DFT results

## clean Ir(111), band of the bend of CH bonded to two C and Ir (mixed with the C-C stretch of CH bonded to two C and Ir; bend of CH bonded to two C and Ru; the 3rd highest in wavenumber of 5 such; 2 modes per cell) at the reacting site after the step RuCp2 → Ru(C5H5)* + C5H5*, 1.0 nm² cell
r²SCAN+rVV10 results
remark: such values missed their lab check in r2SCAN+rVV10; the product may have lower forms
lowest harmonic frequency in the band: 1056 cm^-1
ν̃_harm of the band's highest-wavenumber component: 1065 cm^-1